Calculations on CaScCuS2Te in Cmcm, #63 with r2SCAN meta-GGA yield a cell length a of 3.837 angstrom, a unit-cell parameter b of 13.49 angstrom and a unit cell dimension c of 10.50 angstrom.
Calculations on PtNi5Ga2 intermetallic in I4/mmm, #139 with r2SCAN meta-GGA yield a cell length a of 5.103 angstrom and a unit cell dimension c of 7.291 angstrom.
With r2SCAN meta-GGA, we obtain for LaRhPdSbAs in P4/nmm, #129 a cell length a of 4.523 angstrom and a unit cell dimension c of 10.12 angstrom.
Calculations on RuPtGa2 intermetallic in P4/mmm, #123 with r2SCAN meta-GGA yield a cell length a of 4.198 angstrom and a unit cell dimension c of 3.184 angstrom.
Calculations on Mg2In5Bi intermetallic in Pbam, #55 with r2SCAN meta-GGA yield a cell length a of 6.973 angstrom, a unit-cell parameter b of 13.04 angstrom and a unit cell dimension c of 4.475 angstrom.
Calculations on a Hf dopant on a Zr site in ZrV2Ga4 intermetallic in I4/mmm, #139 (1-in-4 replacement) with r2SCAN meta-GGA yield a cell length a of 6.426 angstrom, a unit cell dimension c of 5.156 angstrom, an average distance from the impurity site to the 4 nearest atoms of 2.747 angstrom and a relative change in volume per atom of -0.265 %.
Calculations on an O dopant on a S site (site 2 of 5) in Hf4S5Se2Te in Cm, #8 (1-in-20 replacement) with r²SCAN+D3(BJ) yield a cell length a of 25.24 angstrom, a unit-cell parameter b of 3.679 angstrom, a unit cell dimension c of 6.378 angstrom, an average distance from the impurity site to the 3 nearest atoms of 2.110 angstrom and a relative change in volume per atom of -0.818 %.
With HSE06 hybrid DFT, we obtain for MgPbSSe in C2/m a cell length a of 13.66 angstrom, a unit-cell parameter b of 4.004 angstrom, a unit cell dimension c of 6.906 angstrom, a density of 6.106 g cm⁻³, an avg. NN distance rNN of 2.757 angstrom and an average nearest-neighbor distance around S (CN = 6) of 2.841 angstrom.
Calculations on Ni5Cu3In4 intermetallic in P2/m, #10 with r2SCAN meta-GGA yield a cell length a of 5.250 angstrom, a unit-cell parameter b of 4.129 angstrom and a unit cell dimension c of 7.736 angstrom.
Calculations on CaAg2 intermetallic in C2/c, #15 with r2SCAN meta-GGA yield a cell length a of 8.612 angstrom, a unit-cell parameter b of 8.176 angstrom, a unit cell dimension c of 4.666 angstrom, a density of 6.134 g cm⁻³, an avg. NN distance rNN of 2.904 angstrom and an average nearest-neighbor distance around Ca (CN = 16) of 3.449 angstrom.
Calculations on a Cd dopant on a Zr site in scheelite ZrGeO4 (1-in-4 replacement) with r2SCAN meta-GGA yield a cell length a of 4.900 angstrom, a unit cell dimension c of 10.76 angstrom, an average distance from the impurity site to the 8 nearest atoms of 2.351 angstrom and a relative change in volume per atom of 2.749 %.
With r2SCAN meta-GGA, we obtain for Hf2Ni2AlSb (hafnium nickel aluminum antimonide) in I-42d, #122 a cell length a of 5.984 angstrom, a unit cell dimension c of 11.97 angstrom, a density of 9.657 g cm⁻³, an avg. NN distance rNN of 2.554 angstrom and a closest atom–atom distance of 2.536 angstrom.